Calculated properties

Formula & Symmetry & Case & Theory & Remark & Transition level above valence band (-1/-2) [eV] & Transition level below conduction band (-1/-2) [eV] \\
\hline
HfZrO4 & P21 & Si on Hf's site, an ordered alloy & r2SCAN with HSE06 band edges & a charge may not be stable; the host's gap may be too narrow & 4.97 & 0.73 \\